Within r²SCAN, substitutional Pd on the Au site in Au2Cu (I4/mmm, no. 139) (1 in 18) (remark: doubtful: the cells may differ in a second way, such as a distortion that only some of them made, so their differences needn't come from the stated change) is found to have a lattice constant a of 2.841 Å and a lattice constant c of 11.48 Å.